At the rev-vdW-DF2 level, the band of the C-H stretch of CH2 bonded to C and N (the 3rd highest in wavenumber of 3 such; one mode per cell) at the reacting site after the step O-H* + SiMe3(NC4H8) → O-SiMe2(NC4H8)* + CH4 on amorphous SiO2 with a surface OH density of 4.1 nm⁻² (slab model with a cell area of 1.5 nm²) (remark: such values missed their lab check in r2SCAN+rVV10; one small patch, and a learned potential made the glass; the product may have lower forms) shows a wave number (harmonic) of 2902 1/cm.
At the RPBE level, C at the S position adjacent to F at the S position (C_{S}–F_{S}) in molybdenite (molybdenum disulphide) (space group P63/mmc) (2H polytype, at the measured lattice, charge -1, Cs symmetry, local vibrational mode: the 2nd highest of 4) shows a wave number within the harmonic approximation of 636 1/cm.
According to RPBE at r2SCAN's lattice, Ag on Zn's site next to interstitial Li in wurtzite ZnO (space group P63mc) (charge 0, Cs symmetry, local vibrational mode: the highest of 6) (remark: its lab check passed, but had no case like this) has a wave number within the harmonic approximation of 732 1/cm.
At the rev-vdW-DF2 level, the band of the antisymmetric C-H stretch of CH3 bonded to Ru and Si (2 modes per cell) at the reacting site after the step SiHMe3 → SiMe3* + H* on pristine Ru(0001) slab (slab model with a cell area of 1.0 nm²) (remark: such values missed their lab check in r2SCAN+rVV10; the product may have lower forms) shows a harmonic band position averaged over modes with intensities as weights of 3016 1/cm.
According to DFT-PBEsol, the band of the rock of CH3 bonded to N (mixed with the antisymmetric N-C stretch of CH3 bonded to N; the 2nd highest in wavenumber of 3 such; 4 modes per cell) at the reacting site after the step Si-H* + Hf(NMe2)4 → Si-Hf(NMe2)3* + HNMe2 on hydrogen-terminated Si-face 4H-SiC(0001) surface (one H on each surface Si) (slab model with a cell area of 1.0 nm²) (remark: the product may have lower forms) has a harmonic band position averaged over modes with intensities as weights of 1107 1/cm.
At the r2SCAN+rVV10 level, the band of the antisymmetric Si-Cl stretch of Cl bonded to Si (one mode per cell) at the reacting site after the step SiCl4 → SiCl3* + Cl* on pristine m-HfO2(-111) surface (slab model with a cell area of 1.3 nm²) (remark: such values missed their lab check in r2SCAN+rVV10; the product may have lower forms) shows a wave number (harmonic) of 620 1/cm.
At the DFT-PBEsol level, the band of the Ge-Si stretch of SiH3 bonded to Ge (one mode per cell) at the reacting site after the step Si2H6(g) → SiH3* + SiH3* (at two bonded surface atoms (bare Si and bare Ge)) on otherwise hydrogen-terminated Si(110) surface (slab model with a cell area of 1.3 nm²) (remark: the product may have lower forms; less sure, as it couples to atoms that were held) shows a wave number (harmonic) of 331 1/cm.
At the r2SCAN+rVV10 level, a gain peak (mostly the O-H stretch of hydrogen-bonded OH bonded to Ga and In; the higher in wavenumber of 2 such) in the infrared difference spectrum (after less before, reacting groups only, field normal to the surface, 20 cm-1 line width) of the step O-H* + MoO2Cl2 → O-MoO2Cl* + HCl on amorphous InGaZnO4 with a surface OH density of 6.9 nm⁻² (slab model with a cell area of 1.2 nm²) (remark: such values missed their lab check in r2SCAN+rVV10; one small patch, and a learned potential made the glass; the product may have lower forms) shows a wave number (harmonic) of 3409 1/cm.
According to RPBE at r2SCAN's lattice, a N-on-Ga antisite defect (N_{Ga}) in α-gallium nitride (charge +3, Cs symmetry, local vibrational mode: the highest of 6, mainly a stretch of N-N) has a wave number within the harmonic approximation of 1053 1/cm.
According to DFT-PBEsol, the band of the Ir-O stretch of O bonded to Ir and Mo (one mode per cell) at the reacting site after the step MoOCl4 → MoOCl3* + Cl* on bare Ir(111) (1.0 nm² cell) (remark: such values missed their lab check in r2SCAN+rVV10; the product may have lower forms) has a wave number (harmonic) of 425 1/cm.
According to rev-vdW-DF2, the band of the bend of OH bonded to two Al (the highest in wavenumber of 3 such; 6 modes per cell) at the reacting site before the step O-H* + HfBr4 → O-HfBr3* + HBr on (0001)-oriented α-Al2O3 with a hydroxylated surface (15.3 bridging OH sites/nm²) (slab model with a cell area of 1.4 nm²) (remark: such values missed their lab check in r2SCAN+rVV10) has a harmonic band position averaged over modes with intensities as weights of 905 1/cm.
At the DFT-r2SCAN level, La at the Hf position adjacent to N at the O position (La_{Hf}–N_{O}) in HZO (space group Pc) (polar orthorhombic phase, Hf and Zr in alternate (001) planes, charge +2, at a 4-fold site of O, C1 symmetry, local vibrational mode: the 2nd highest of 2) (remark: its lab check passed, but had no case like this; may lie within the host's longitudinal optical band) shows a wave number within the harmonic approximation of 797 1/cm, a ν̃_harm (¹⁴N → ¹⁵N at the defect's N) of 793 1/cm and a harmonic LVM frequency (one oxygen close to the defect as ¹⁸O instead of ¹⁶O) of 793 1/cm.
According to HSE06 at r2SCAN's lattice, O on F's site next to interstitial F in CaF2 (space group Fm-3m) (charge -1, C3v symmetry, local vibrational mode: the 2nd highest of 3, 2-fold degenerate) (remark: may lie within the host's longitudinal optical band) has a wave number within the harmonic approximation of 459 1/cm.
According to r2SCAN+rVV10, the band of the symmetric Mo-Si stretch of SiH bonded to three Mo (one mode per cell) at the reacting site after the step SiH3(NiPr2) → SiH3* + NiPr2* on pristine Mo(110) slab (slab model with a cell area of 1.1 nm²) (remark: such values missed their lab check in r2SCAN+rVV10; the product may have lower forms) has a wave number (harmonic) of 371 1/cm and a vibrational wavenumber in the harmonic approximation with hydrogen exchanged for deuterium of 350 1/cm.
According to r2SCAN+rVV10, the band of the antisymmetric Hf-N stretch of N bonded to two C and Hf (mixed with the torsion of CH3 bonded to N; skeletal bend at N bonded to two C and Hf; 2 modes per cell) at the reacting site after the step C-H* + Hf(NMe2)4 → C-Hf(NMe2)3* + HNMe2 on H-terminated diamond(111) (one H per surface C atom) (slab model with a cell area of 0.9 nm²) (remark: the product may have lower forms; less sure, as it couples to atoms that were held) has a harmonic band position averaged over modes with intensities as weights of 303 1/cm.
According to r2SCAN+rVV10, the band of the S-H stretch of weakly hydrogen-bonded SH2 bonded to Zn (the higher in wavenumber of 2 such; one mode per cell) at the reacting site before the step S-H* + MoO2Cl2 → S-MoO2Cl* + HCl on zinc-blende ZnS(110), with one H2S for each top Zn, a third of them split into SH and H (1.2 nm² cell) has a wave number (harmonic) of 2390 1/cm and a vibrational wavenumber in the harmonic approximation with hydrogen exchanged for deuterium of 1717 1/cm.
According to HSE06 at r2SCAN's lattice, Al at the Y position adjacent to N at the O position (Al_{Y}–N_{O}) in cubic yttria (space group Ia-3) (charge 0, C1 symmetry, local vibrational mode: the highest of 2) (remark: its lab check passed, but had no case like this; may lie within the host's longitudinal optical band) has a wave number within the harmonic approximation of 643 1/cm.
At the PBEsol at r2SCAN's lattice level, Si at the Zr position adjacent to Y at the Zr position (Si_{Zr}–Y_{Zr}) in monoclinic zirconium dioxide (charge -1, C1 symmetry, local vibrational mode: the 3rd highest of 3, mainly a stretch of O-Si) (remark: its lab check passed, but had no case like this; may lie within the host's longitudinal optical band) shows a wave number within the harmonic approximation of 823 1/cm.
At the rev-vdW-DF2 level, the band of the Al-N stretch of NH2 bonded to Al (the higher in wavenumber of 2 such; one mode per cell) at the reacting site before the step N-H* + MoO2Cl2 → N-MoO2Cl* + HCl on AlN(10-10) fully covered with Al–NH2 and N–H groups (one adsorbate per top-layer Al or N) (slab model with a cell area of 0.9 nm²) (remark: less sure, as it couples to atoms that were held) shows a wave number (harmonic) of 744 1/cm.
According to rev-vdW-DF2, the band of the rock of NH2 bonded to Si (3 modes per cell) at the reacting site before the step N-H* + Si(nPr)(OMe)3 → N-Si(nPr)(OMe)2* + MeOH on (0001)-oriented β-Si3N4 with 6.0 NH2 and 6.0 NH surface species per nm² (slab model with a cell area of 1.5 nm²) (remark: such values missed their lab check in r2SCAN+rVV10) has a harmonic band position averaged over modes with intensities as weights of 862 1/cm.
According to DFT-r2SCAN, N at the S position adjacent to Ta at the W position (N_{S}–Ta_{W}) in 2H-tungsten disulfide (space group P63/mmc) (2H polytype, at the measured lattice, charge 0, Cs symmetry, local vibrational mode: the 3rd highest of 4) has a wave number within the harmonic approximation of 586 1/cm and a ν̃_harm (¹⁴N → ¹⁵N at the defect's N) of 567 1/cm.
At the DFT-HSE06 level, Mo on W's site next to P on Se's site in 2H-WSe2 (space group P63/mmc) (2H polytype, at the measured lattice, charge -1, Cs symmetry, local vibrational mode: the 3rd highest of 4) shows a wave number within the harmonic approximation of 346 1/cm.